With r2SCAN meta-GGA, we obtain for Ti₆Ga₂C (space group P6̄2m, hexagonal) an energy of formation of -0.49 eV/atom. With r2SCAN meta-GGA, we obtain for Gd₃Co₂Ge₄ (space group C2/m, monoclinic) an energy of formation of -0.69 eV/atom. Calculations on CsNp₂S₅ (space group Immm, orthorhombic) with r2SCAN+rVV10 yield an energy of formation of -1.65 eV/atom. Calculations on Ti₂Cr₃Si₄ (space group P2₁/c, monoclinic) with r2SCAN meta-GGA yield an energy of formation of -0.50 eV/atom. Calculations on BaSrCa₂Pd (space group P4/mmm, tetragonal) with r2SCAN meta-GGA yield an energy of formation of -0.29 eV/atom. Calculations on C7H4O3Pb (space group P21/c) with r2SCAN+rVV10 yield an energy of formation of -0.44 eV/atom. Calculations on Pr5Tl3 (space group I4/mcm) with r2SCAN meta-GGA yield an energy of formation of -0.45 eV/atom. Calculations on Pd₃Zn (space group Pmmn, orthorhombic) with r2SCAN meta-GGA yield an energy of formation of -0.33 eV/atom. Calculations on Mg4In4Sn (space group I4/mmm) with r2SCAN meta-GGA yield an energy of formation of -0.08 eV/atom. Calculations on full-Heusler Ni₂ZrGa with r2SCAN meta-GGA yield an energy of formation of -0.54 eV/atom. Calculations on Y₂CuIn (space group Fm3̄m, cubic) with r2SCAN meta-GGA yield an energy of formation of -0.39 eV/atom. Calculations on TlAgSr2I6 (space group R3) with r2SCAN+rVV10 yield an energy of formation of -1.31 eV/atom.